Calculated properties

methylated amorphous SiO2 (a model of SiOCH), with 2.8 Si-CH3 and 1.4 OH per nm², tetrakis(dimethylamido)zirconium adsorbed, 1.45 nm² cell by HSE06-D3(BJ)//r2SCAN+rVV10 (remark: not checked against measurements; one patch of a glass that a learned potential made; the slab may have a lower form) => non-dissociative adsorption energy (negative if bound) -1.28 eV
OH-terminated amorphous Al2O3 (7.2 OH nm⁻²), isopropoxodimethylaluminium adsorbed on a full inhibitor layer of acetylacetone (enol) (bound by Hacac + OH* → C5H7O2* + H2O; 3.6 per nm²), less one molecule per cell,, cell footprint 1.11 nm² by r2SCAN+rVV10 (remark: not checked against measurements; a better pose may have been missed; one patch of a glass that a learned potential made; the slab has a lower form) => non-dissociative adsorption energy (negative if bound) -1.47 eV
amorphous Si3N4 with 4.3 NH2 and 4.3 NH per 100 Å² of surface, octylphosphonic acid adsorbed, cell footprint 2.33 nm² by optB88-vdW//r2SCAN+rVV10 (remark: not checked against measurements; one patch of a glass that a learned potential made; the slab has a lower form) => non-dissociative adsorption energy (negative if bound) -2.02 eV
bare Ru(0001), (tert-butylimido)tris(dimethylamido)tantalum adsorbed on a full inhibitor layer of (dimethylamino)trimethylsilane (bound by SiMe3(NMe2) → SiC5H14N* + ½ H2; 1.9 per nm²), less one molecule per cell,, 1.57 nm² cell by optB88-vdW//r2SCAN+rVV10 (remark: not checked against measurements) => non-dissociative adsorption energy (negative if bound) -1.94 eV